DFT results

According to r2SCAN, Cl6 Mg1 Ti1 [R-3] has a compression modulus of 28 GPa.
At the PET-OMAD-S (machine-learned potential) level, N2 Sc1 Sn1 [P4/mmm] shows a compression modulus of 168 GPa.
According to SevenNet-l3i5 (machine-learned potential), Al5 Hf3 [Pmmm] has a compression modulus of 109 GPa.
At the SevenNet-0+D3(BJ) (machine-learned potential) level, Al2 In1 Sb3 [Imm2] shows a compression modulus of 50 GPa.
According to HSE06, Mo3 Nb1 Zr2 [R-3m] has a compression modulus of 192 GPa.
According to MACE-MPA-0 (machine-learned potential), Cu1 O1 S1 Sc1 [R3m] has a compression modulus of 90 GPa.
According to PBEsol, MnNiSn [Cmcm] has a compression modulus of 132 GPa.
At the MACE-MPA-0 (machine-learned potential) level, Rh2 Se6 Sr1 [P-31m] shows a compression modulus of 56 GPa.
At the PET-MAD-S 1.6 (machine-learned potential) level, Cu1 K3 S2 [I41/amd] shows a compression modulus of 20 GPa.
According to MACE-MPA-0 (machine-learned potential), Ag12 Al5 Zn1 [P-62m] has a compression modulus of 88 GPa.
At the PBEsol level, Ta5Re3 [P4/mmm] shows a compression modulus of 276 GPa.
At the SevenNet-l3i5 (machine-learned potential) level, Co8 Fe1 [I4/mmm] shows a compression modulus of 115 GPa.
At the r2SCAN level, Co1 Cu1 Sn1 Te4 [Imma] shows a compression modulus of 61 GPa.
According to MACE-MPA-0 (machine-learned potential), Ga2 Pd1 Pt3 Y2 [P3m1] has a compression modulus of 116 GPa.
According to SevenNet-l3i5 (machine-learned potential), Cs2 Sc1 Se4 Y1 [P-3m1] (on the lattice of Cs2YScS4) has a compression modulus of 62 GPa.
At the PET-OMAD-S (machine-learned potential) level, Sr1 Te4 Y2 [P2/m] shows a compression modulus of 31 GPa.
At the r2SCAN level, Cu1 Ga2 Te4 [I-42m] (started as I-42m) shows a compression modulus of 35 GPa.
According to EAM (force field), Co3 Ni3 Pd2 [Pmmm] has a compression modulus of 164 GPa.
According to PBEsol, MgZn5Te6 [P3m1] has a compression modulus of 47 GPa.
At the PET-MAD-S 1.6 (machine-learned potential) level, ordered Hf2Te2.5S0.5 [C2/m] shows a compression modulus of 52 GPa.
At the SevenNet-0 (machine-learned potential) level, Nb2W4Mo3 [P-3m1] shows a compression modulus of 266 GPa.
At the PET-OMat-S (machine-learned potential) level, ordered In0.75Ga0.25Sb [I212121] shows a compression modulus of 38 GPa.
At the PET-OMat-S (machine-learned potential) level, Mn3 V5 [P4/mmm] shows a compression modulus of 215 GPa.
At the r2SCAN level, SrTeWO6 [P3] shows a compression modulus of 55 GPa.